DFT results

Formula	Symmetry	Case	Theory	Remark	Result
monoclinic AlGa2As3(010) surface	Cc	6.9 Å film	r2SCAN	-	surface energy 0.6 J/m2
trigonal Al2ZnAu2La(11-20) surface	P-3m1	4.4 Å film	HSE06	-	theoretical band gap 0.0 eV
tetragonal IrRuSrSi2(100) surface	I-4m2	10.4 Å film	PBEsol	-	work function 4.1 eV
Sr2Pd4ZnSi3	P-4m2	Sb substituting for Si (4-fold site), 1 in 12	rev-vdW-DF2	doubtful: it includes the strain energy of another functional's geometry	substitution energy -0.3 eV
hexagonal AuAgCs6O2	P-6m2	-	r2SCAN	-	mean electron effective mass 0.59 m_e
monoclinic Bi2In3Ca(001) surface	C2/c	13.2 Å film	PBEsol	-	surface energy 0.5 J/m2
tetragonal PdMg2(100) surface	I4/mcm	9.5 Å film	HISS	-	theoretical band gap 0.0 eV
orthorhombic SnGe2(001) surface	Imma	12.0 Å film, hydrogen-capped	optB88-vdW	-	ionization energy 4.5 eV
tetragonal PdRh8(100) surface	I4/mmm	8.0 Å film	r2SCAN	-	mean distance to the nearest neighbour 2.573 Å; distance between the film's outermost nuclei 6.463 Å; shortest distance between two atoms 2.523 Å
YZnGe	P63/mmc	Al substituting for Zn, 1 in 12	PBEsol	-	density of states within about 0.4 eV of the Fermi level 0.266 states/eV per atom
tetragonal Cu2AgI4	P-42m	Cd-for-Cu substitution, 1 in 8	rev-vdW-DF2	-	density of states within about 0.4 eV of the Fermi level 0.705 states/eV per atom
Zr3Mn3Ge2Si	-	(10-10) film, about 11 Å thick (on the ordered crystal's own axes), with Pb for the outermost Ge	r2SCAN	-	density of states within about 0.2 eV of the Fermi level 0.585 states/eV per atom; spin polarisation near the Fermi level -10.98 %; largest spin moment on one atom 3.208 μB
Ba2Pt3PdGa4	C222	neutral Pd-on-Ga antisite (site 1 of 3), 30-atom cell, from the pure elements	r2SCAN	-	formation energy 0.6 eV
alpha-TeVO4(001) surface	-	18.1 Å film	r2SCAN	-	surface energy 0.5 J/m2
UPtGe	Imm2	(100) surface, 8.7 Å film	PBEsol	-	net magnetic moment 0.7 μB/atom
monoclinic Y6Si2CI6	C2/m	-	rev-vdW-DF2	-	energy of mixing from Y2CI2 and Y2SiI2 in the R-3m structure 23.00 meV/atom
triclinic RuLaBa2O6	P-1	Mg-for-La substitution, 1 in 4	HSE06	not the ground state; doubtful: differences from other cells or methods may come from unequal k-meshes, smearings or other settings	largest spin moment on one atom 1.821 μB
PuSb2	Cmce	(110) surface, 4.3 Å film	PBEsol	-	mean distance to the nearest neighbour 2.958 Å; distance between the film's outermost nuclei 2.706 Å; shortest distance between two atoms 2.888 Å
InAl4P4As	R3m	neutral In vacancy, 40-atom cell, from the pure elements	r²SCAN+D3(BJ)-ATM	doubtful	formation energy 4.2 eV
rhombohedral GaPd2RhSc4(10-10) surface	R-3m	6.7 Å film	HISS	-	density of states within about 0.2 eV of the Fermi level 0.548 states/eV per atom
trigonal Pt4SSe7	P3m1	neutral Li in an interstitial position, 36-atom cell	HSE06+D3(BJ)	-	density of states within about 0.4 eV of the Fermi level 0.236 states/eV per atom
monoclinic In3Sc4YN8	P2/m	neutral vacant Sc site (site 2 of 2), 32-atom cell, from the pure elements	PBEsol	doubtful	formation energy 9.2 eV
orthorhombic InZrSb2(010) surface	Amm2	5.9 Å film	AM05	doubtful: it includes the strain energy of another functional's geometry	surface energy 1.0 J/m2
orthorhombic SnNiCuAg(010) surface	Ama2	13.4 Å film	HSEsol	-	density of states within about 0.2 eV of the Fermi level 0.339 states/eV per atom
tetragonal BiAu2Y2	P4/mbm	-	HSE06	-	density of states within about 0.2 eV of the Fermi level 0.441 states/eV per atom
tetragonal Ni2RhIr(100) surface	I-4m2	5.4 Å film	HSE06	-	density of states within about 0.2 eV of the Fermi level 0.938 states/eV per atom
double perovskite RuNiLa2O6(010) surface	-	11.3 Å film	r2SCAN	-	surface energy 1.4 J/m2
TaNi4Ga	C2/m	(010) surface, 11.7 Å film	HISS	-	theoretical band gap 0.0 eV
triclinic Ga3PtY4	P1	neutral Ga on the Y site (next to 3 Ga and 4 Pt), 32-atom cell	r²SCAN+SOC	-	density of states within about 0.4 eV of the Fermi level 0.651 states/eV per atom
tetragonal RuLaGe3	I4mm	As-for-Ge substitution (5-fold site), 1 in 15	PBEsol	-	substitution energy -0.4 eV
rhombohedral HgSnCs2Br6(11-20) surface	R-3	12.0 Å film	mBEEF	-	ionization energy 6.0 eV
trigonal Nb2ZrHfN4	P3m1	Bi-for-Nb substitution (site 1 of 2), 1 in 8	HSE06	-	substitution energy 6.9 eV